{"formula": "AsGa", "case": "-1.5% uniaxial strain along [111]", "xc": "GFN1-xTB (tight binding)", "energy relative to the unstrained structure [meV/atom]": 1.366, "axial stress under uniaxial loading (tensile positive) [GPa]": -1.263}